DFT (PBEsol) gives Ge2Si3 (Imma) (+2% biaxial strain in the (010) plane, other dimensions held) (remark: doubtful) an electron band mass of 0.18 m_0.
DFT (r2SCAN) predicts that GeO4Ti (No. 82) (under biaxial strain of +1.5% in the (001) plane) has an electron band mass of 2.23 m_0.
DFT (PBEsol) predicts that O8PbSc4Sr (No. 162) has an electron band mass of 1.73 m_0.
DFT (PBEsol) gives Al3As3Ga3PSb2 (No. 8) (-1.5% axial strain in the [100] direction) an electron band mass of 0.23 m_0.
DFT (PBEsol) predicts that HfO4Si (No. 65) has an electron band mass of 0.52 m_0.
DFT (r2SCAN) predicts that Cs6OSe2 (No. 164) (P = 1 GPa) has an electron band mass of 0.43 m_0.
DFT (r2SCAN) gives Ag2SSe3SiZn (No. 9) an electron band mass of 0.15 m_0.
WC gives Cl4CsK2Rb (No. 10) an electron band mass of 0.43 m_0.
SCAN predicts that CdGeRb2Te4 (No. 121) (using the Cs2CdGeTe4 cell parameters) has an electron band mass of 0.46 m_0.
DFT (PBEsol) predicts that Hf2O8Pb2Zr (No. 12) (P = 15 GPa) (remark: doubtful) has an electron band mass of 1.07 m_0.
r2SCAN+rVV10 gives S2W (No. 187) (P = 3 GPa) an electron band mass of 0.56 m_0.
r2SCAN+D3(BJ) gives C14H12N2O4 (No. 2) (under biaxial strain of +1.6% in the (001) plane, other dimensions fixed) (remark: doubtful) an electron band mass of 3.53 m_0.
DFT (LDA) predicts that tetragonal perovskite KNbO3 (remark: doubtful: the cells may differ in a second way, such as a distortion that only some of them made, so their differences needn't come from the stated change) has an electron band mass of 0.37 m_0.
rev-vdW-DF2 gives orthorhombic HgO an electron band mass of 1.10 m_0.
hybrid DFT (HSE06) gives CaNPSr2 (No. 74) (using the Sr2CaNAs cell parameters) an electron band mass of 0.24 m_0.
DFT (r2SCAN) predicts that AlGaSSeTe (No. 1) (under biaxial strain of -1.5% in the (100) plane) has an electron band mass of 0.33 m_0.